Computed values

compound & space group & case & functional & remark & net moment [μB/atom] \\
\hline
triclinic HMnCl$_3$ & P$\bar{1}$, No. 2 & nanosheet, 1L & HISS & not the ground state & 1.00 \\
Sc2V2O7 & C2/m & (010) surface, 4.4 Å film & r2SCAN+D3(BJ) & - & 0.18 \\
V2Sn3Se10 & C2/m & sheet, 2 layers & rVV10 & - & 0.10 \\
trigonal silver manganese selenide (AgMnSe$_2$) & P$\bar{3}$m1, No. 164 & (11$\bar{2}$0) face, film 5.6 angstroms in thickness & r2SCAN+rVV10 & - & 1.00 \\
Sr2CoOsO6 & I4/m & - & DFT (PBEsol) & - & 0.42 \\
Co3Cu & P4/mmm & (110) surface, 5.2 Å film & r2SCAN meta-GGA & - & 1.43 \\
cubic RuFeRhGa intermetallic & F$\bar{4}$3m, No. 216 & (110) face, film 4.2 angstroms in thickness & r2SCAN meta-GGA & - & 1.27 \\
tetragonal uranium copper arsenide (UCuAs$_2$) & P4/nmm, No. 129 & (100) face, film 5.9 angstroms in thickness & HSE06 hybrid DFT & - & 0.59 \\
monoclinic Co$_2$Pt$_3$Ni$_4$ intermetallic & C2/m, No. 12 & - & HISS & - & 1.01 \\
Sc3RuCo2Sn3 & P-62m & (10-10) surface, 12.8 Å film & vdW-DF2 & - & 0.02 \\
monoclinic Fe$_3$CoNi$_6$ intermetallic & P2$_1$/m, No. 11 & - & r2SCAN meta-GGA & - & 1.49 \\
FrOsF6 & R-3 & (11-20) surface, 12.1 Å film & r2SCAN+D3(BJ)-ATM & - & 0.38 \\